DFT results

At the HISS level, a Si dangling bond (backed by two Si and one O) with added SH near the interface of La-doped HfO2/SiO2 on Si(001) (0.4 Å deep in Si, interface 4, bottom Si(001)/SiO₂ interface) (remark: one site in one model; the site was built around H, so may be tight; a lower structure may be missing; its depth differs with its charge; not checked against measurements) shows a passivation reaction energy (negative if exothermic) exchanging atoms with orthorhombic S8 and H2 molecules (Fermi level at mid-gap of Si) of -2.26 eV and a passivation reaction energy (negative if exothermic) from H2S, releasing 1/2 H2 (Fermi level at mid-gap of Si) of -1.77 eV.

At the HISS level, V_O with SH added, near the amorphous SiO₂/amorphous InGaZnO₄ interface (at a depth of 1.3 Å in amorphous InGaZnO₄ from interface 1) (remark: one site in one model; a lower structure may be missing; the passivant doesn't stay bonded at the defect; includes a wider rearrangement of the stack; an unsure charge correction; not checked against measurements) shows a passivation reaction energy (negative if exothermic) exchanging atoms with orthorhombic S8 and H2 molecules (Fermi level at mid-gap of amorphous InGaZnO4) of -2.60 eV and a passivation reaction energy (negative if exothermic) from H2S, releasing 1/2 H2 (Fermi level at mid-gap of amorphous InGaZnO4) of -2.10 eV.